{"compound": "amorphous InGaZnO4 (cooled at 3 K/ps)", "system": "O atom (bonded to 2 In, 1 Ga and 1 Zn; to 2 In and 1 Ga without the defect; 3.98 Å from the defect) at an O vacancy (charge +2; the missing O was bonded to 1 In, 1 Ga and 2 Zn; nearest metals Zn at 2.1 Å, Zn at 2.2 Å, Ga at 2.2 Å, In at 2.3 Å and Ga at 2.9 Å)", "method": "LAK on r2SCAN geometries", "remark": "such values missed their lab check; a learned potential made the glass", "nuclear quadrupole coupling constant C_Q of ¹⁷O [MHz]": 4.31}